DFT results

tetragonal Ga3P2As in I-4m2, tetragonal
functional: PET-MAD-S 1.6 (machine-learned potential)
directionally averaged lattice thermal conductivity κL at 300 K: 37.22 W/(m K)
κL (⊥ c, 300 K): 41.13 W/(m K)
average κL at 300 K (isotopically pure): 38.37 W/(m K)

cubic ZnO in F-43m, cubic, at 4 GPa
functional: PET-MAD-S 1.6+D3(BJ) (machine-learned potential)
directionally averaged lattice thermal conductivity κL at 300 K: 61.64 W/(m K)
average κL at 300 K (isotopically pure): 70.94 W/(m K)
observed: ZnO (P63mc) at ambient pressure: thermal conductivity 0.6 W/(cm K)

tetragonal Mg2HgSeTe2 in I-4m2, tetragonal
functional: PET-OMAD-S (machine-learned potential)
remark: doubtful
directionally averaged lattice thermal conductivity κL at 300 K: 0.813 W/(m K)
κL (⊥ c, 300 K): 1.036 W/(m K)
average κL at 300 K (isotopically pure): 0.821 W/(m K)

B1 CaS, +1.6% biaxial strain in the (111) plane
functional: PET-OMat-S (machine-learned potential)
directionally averaged lattice thermal conductivity κL at 300 K: 18.22 W/(m K)
κL (⊥ c, 300 K): 18.11 W/(m K)
phonon thermal conductivity along the c-axis at 300 K: 18.44 W/(m K)
average κL at 300 K (isotopically pure): 19.30 W/(m K)